pseudomorphic Mg on clean cubic TaN(100); rev-vdW-DF2 (remark: the same calculation in r2SCAN+rVV10 missed its lab check on wetting; depends on the slab's thickness, as the crystal is unstable; includes a change of the substrate itself; a soft, vacancy-free slab, unlike the real crystal); incremental formation energy per atom of layer 1 vs. unstrained bulk metal (negative values indicate wetting) -0.33 eV; surface energy change Δγ at 1 ML, with the film metal referenced to its bulk -0.55 J/m2